DFT results

According to r2SCAN+rVV10, the reaction Si-O + CH3OH → Si-OCH3 + H-O of one molecule with one Si-O bond in amorphous La2Si2O7 (at one 1.64 Å bond picked as typical, with the attacked Si bonded to 4 O, and the leaving O to 1 Si and 2 La at angles of 95° and 118° to the bond, in the product) (remark: a learned potential made the glass; other bonds change too; the molecule splits at another bond first) has a Si–O distance (attacked atom to leaving atom) of 3.27 Å, a Si···O separation of the attacked centre and the guest molecule's O of 1.72 Å, a separation between the incoming molecule's O and the transferred H of 2.82 Å and a leaving O–transferred H separation of 0.98 Å.